Within DFT-PBE, B6N3As2P [P31m] (remark: doubtful: the cell and its end members may not have kept one structure) is found to have an energy of mixing from B2NP and B2NAs in the P3m1 structure of 0.257 meV/atom.
B6N3AsP2 [P31m] was studied in MS2 (remark: doubtful: it includes the strain energy of another functional's geometry), where its energy of mixing from B2NP and B2NAs in the P3m1 structure equals -1.503 meV/atom.